Calculated properties

r²SCAN+U shifted to the HSE06 gap run on Mn2O(PO4) (C2/c, monoclinic) finished: calculated absorption onset relative to the band gap = 0.11 eV, direct absorption edge (α = 10 μm⁻¹) = 2.17 eV, photovoltaic efficiency limit of a 0.5 μm film from direct optical transitions = 18.8 %
r²SCAN+U run on FePO4 (P6_3mc, hexagonal) finished: effective mass of electrons = 5.90 mₑ
r2SCAN run on copper antimonide (Cu11Sb3) (Amm2, orthorhombic) finished: R(450 nm) = 59 %, R(550 nm) = 63 %, R(633 nm) = 63 %, R(650 nm) = 63 %
r2SCAN run on Ba2Pt5Ga4 intermetallic (Fmmm, orthorhombic) finished: Ba 5d partial density of states at the Fermi level per eV per Ba atom = 0.28, Pt 5d partial density of states at the Fermi level per eV per Pt atom = 0.20, Ga 4s partial density of states at the Fermi level per eV per Ga atom = 0.061, Ga 4p partial density of states at the Fermi level per eV per Ga atom = 0.31
r2SCAN run on Ca4PdSn intermetallic (C2/c, monoclinic) finished: N(EF) with SOC = 0.51 per eV per atom
r2SCAN run on Ag3Ga intermetallic (Pmmn, orthorhombic) finished: Ag 4d partial density of states at the Fermi level per eV per Ag atom = 0.061, Ga 4s partial density of states at the Fermi level per eV per Ga atom = 0.12, Ga 4p partial density of states at the Fermi level per eV per Ga atom = 0.59
r2SCAN run on BaZn2Ga2 intermetallic (I4/mmm, tetragonal) finished: unscreened Drude plasma frequency ħω_p = 5.80 eV, smallest principal Drude plasma energy ħω_p = 4.57 eV, lowest volume plasmon energy Ep = 11.00 eV, plasmonic quality factor −ε1/ε2 at 633 nm = 0.80, solar absorptance αs (opaque) = 36 %, fraction of daylight transmitted by a 10-nm-thick film = 32 %
r2SCAN run on Hf2AuZn16 intermetallic (R3m, rhombohedral) finished: interband contribution to ε2 at 0.5 eV = 73, interband contribution to ε2 at 0.75 eV = 53, interband contribution to ε2 at 1 eV = 38, interband contribution to ε2 at 1.25 eV = 29, interband contribution to ε2 at 1.5 eV = 25, interband contribution to ε2 at 2 eV = 27
r2SCAN run on Sc6In5Al intermetallic (Cmmm, orthorhombic) finished: magnetic moment = 0.00 μB/atom
r2SCAN run on ScTiRu2 intermetallic (P4/mmm, tetragonal) finished: interband contribution to ε2 at 0.5 eV = 23, interband contribution to ε2 at 0.75 eV = 18, interband contribution to ε2 at 1 eV = 5.7, interband contribution to ε2 at 1.25 eV = 3.5, interband contribution to ε2 at 1.5 eV = 9.2, interband contribution to ε2 at 2 eV = 27
r2SCAN run on CaRhSn intermetallic (P4/nmm, tetragonal), 119Sn Mössbauer resonance finished: chemical isomer shift of tin relative to SnO2 or CaSnO3 = 1.76 mm/s, ΔEQ(Sn) = 0.30 mm/s, Vzz(Sn) = -3.58 ×10²¹ V/m², tin electric field gradient (EFG) asymmetry parameter = 0.00
r²SCAN+rVV10 run on Sn4SiSe6 (Cc, monoclinic) finished: E_hull = 105 meV per atom, cohesion energy = 3.55 eV/atom, ρ = 4.88 g/cc, SOC-corrected formation energy = -0.372 eV/atom
r²SCAN+rVV10 run on cesium iron sulfide (Cs3Fe2S4) (Pnma, orthorhombic) finished: Vzz(Fe) = 8.46 ×10²¹ V/m², iron electric field gradient (EFG) asymmetry parameter = 0.16
r2SCAN run on Sr2Ag4Zn3Sn intermetallic (P-4m2, tetragonal) finished: CIELAB lightness L* = 91, CIE 1976 a* coordinate = -1, color parameter b* = 4, CIELAB chroma C* = 4
r2SCAN run on TaNbAl6 (P4/mmm) finished: Nb quadrupolar coupling constant CQ (absolute value) = 67.8 MHz, maximum niobium nuclear quadrupole resonance (NQR) frequency = 11.3 MHz
r2SCAN run on IrSiS (P2_1, monoclinic) finished: Ir 5d orbital occupancy per atom = 7.9, centre of gravity of the occupied Ir 5d states with respect to the top of the valence band = -3.14 eV, Si 3p orbital occupancy per atom = 2.5, centre of gravity of the occupied Si 3p states with respect to the top of the valence band = -3.59 eV, S 3p orbital occupancy per atom = 4.4, centre of gravity of the occupied S 3p states with respect to the top of the valence band = -4.65 eV